First-principles data

AgCuCdSiSe4(103) surface (I-4, tetragonal), Ag termination above Se, from the bulk band edges by HSE => electron affinity χ 4.37 eV
Ca2RuO4(100) surface (Pbca, orthorhombic), O termination above O and Ca2Ru by r²SCAN => computed band gap at the surface 0.43 eV
β′-Gd2Mo3O12, neutral Mo vacancy, 4c site (0.01, 0.21, 0.38), under Mo-rich conditions by r²SCAN => unrelaxed defect formation energy 18.00 eV, ΔM_tot 2 μ_B
Ta10Ga6C(0001) surface (P-31m, trigonal), a half layer of Ta termination above Ta3Ga3 by r²SCAN => direction-averaged surface stress (tensile positive) 3.8 N/m
Y2MgSi2(201) surface (P4/mbm, tetragonal), Si termination above Y by r²SCAN => direction-averaged surface stress (tensile positive) 1.0 N/m
Ba2Cu2Cd2S5 (C2/m, monoclinic), substitutional K impurity at the Ba site, optimal growth conditions for forming the defect by r²SCAN with HSE06 band edges (remark: further charges may be stable) => defect formation energy E^f for a mid-gap Fermi level -0.05 eV
ScO2 (C2/m), C on O's site, site 4i at 0.4 0 0.55 by r²SCAN with HSE06 band edges => (2+/+) level relative to the valence band maximum 0.95 eV, (2+/+) level's depth below the conduction band minimum 4.36 eV
Y6Ni20P13(11-20) surface (P-6, hexagonal), Y (out of YP) termination above P (out of YP2), Ni, Ni, P, Ni and 2 Ni and, on the other side, Ni termination above P, 2 Ni, YP (out of YP2), Ni, P (out of YP) and Ni by r²SCAN => surface energy γ̄ (mean of top and bottom surfaces) 1.78 J m⁻², mean surface stress (fxx + fyy)/2 (tension positive) 0.4 N/m
4H-SiC (P6_3mc, hexagonal), O in an interstitial position next to O in an interstitial position by r²SCAN => Eb (> 0 is attractive) for O_i× + O_i× → (O_i-O_i)× 1.12 eV, Eb (> 0 is attractive) for O_i′′ + O_i× → (O_i-O_i)′′ 1.39 eV
Ag2SnSeS2 (Cmc2_1, orthorhombic), S vacancy, optimal growth conditions for forming the defect by r²SCAN+rVV10 with HSE06 band edges (remark: further charges may be stable) => formation energy (charge 0, Fermi level at VBM) 0.84 eV
alpha-BeI2 (Ibam, orthorhombic), substitutional Te impurity at the I site, μi fixed by the host's decomposition phases by r²SCAN+rVV10 with HSE06 band edges => defect formation energy E^f for a mid-gap Fermi level 1.28 eV
Ta9VO25 (I-4), Cl on O's site, site 8g at 0.06 0.43 0.49, in the growth that favours it most by r²SCAN with HSE06 band edges => formation energy (charge +1, Fermi level at VBM) -1.65 eV, formation energy (charge 0, Fermi level at VBM) 1.29 eV, formation energy (charge -1, Fermi level at VBM) 4.98 eV
MgHg3Te4 (P-43m), interstitial H by DD-RSH-CAM => (+/0) level relative to the valence band maximum 1.01 eV, (+/0) level's depth below the conduction band minimum 0.00 eV
PrErH2Cl4 (P-6m2), H vacancy, site 1f at 2/3 1/3 0.5 by HSE (remark: further charges may be stable; 4f levels left out) => (+/0) level relative to the valence band maximum 3.51 eV, (+/0) level's depth below the conduction band minimum 1.48 eV, (0/−) level relative to the valence band maximum 4.94 eV, (0/−) level's depth below the conduction band minimum 0.06 eV
Ni3N (P6322), (0001) surface, ending in half a plane of N over 3 Ni by r²SCAN => direction-averaged surface stress (tensile positive) 2.6 N/m
BaMnPF(102) surface (P4/nmm, tetragonal), MnF termination above Ba by r²SCAN => shift of the outer Mn atoms toward the vacuum, relative to the slab midplane -0.28 angstrom, shift of the outer F atoms toward the vacuum, relative to the slab midplane 0.05 angstrom